Computed values

* CdMn2O4 in Imma: r2SCAN (remark: doubtful) electron band mass 0.69 mₑ
* GeBi2Sb2Te7 in P-3m1: LDA (VWN) electron band mass 0.11 mₑ
* Sc6SeTe8 in P3m1, No. 156: r²SCAN+rVV10 electron band mass 0.53 mₑ
* C16H10ZnN4O2 in P-1: LDA (remark: doubtful) electron band mass 4.52 mₑ
* tellurite (TeO2), biaxially strained by -3% in the (001) plane: AK13 electron band mass 0.63 mₑ
* CdSiN2 in I-42d, No. 122, under biaxial strain of +2.4% in the (001) plane, other dimensions fixed: r2SCAN electron band mass 0.29 mₑ
* C4H8Cl2N8Zn in P21/c, No. 14, 1.5 GPa: LDA electron band mass 2.45 mₑ
* GaAl5P4As2 in Cm, +1% biaxial strain in the (001) plane: PBEsol electron band mass 0.24 mₑ